Calculated properties

1. a free-standing (110) film of 8 cation layers cut from polar orthorhombic (Pca21) HfO2, polar axis c, with 1 × (O replaced by NH) on each face per 36 Å² cell: PBEsol on r²SCAN+rVV10 geometries (remark: not checked against measurements; sensitive to the arrangement of H) abs. face-to-face vacuum-level offset 0.01 eV